Calculated properties

Within DFT (r2SCAN), the point defect Ga_Se in EuSeO3Cl in Pnma, no. 62 (1-in-4 replacement) (remark: doubtful: the run may have ended in a false, metastable or unconverged electronic or spin state) is found to have a substitution energy of 0.4 eV. The point defect Hg_Na in ordered Cs0.5K0.5NaTe in C2/m, no. 12 (1-in-8 replacement) was studied in DFT-PBEsol, where its substitution energy equals 1.6 eV.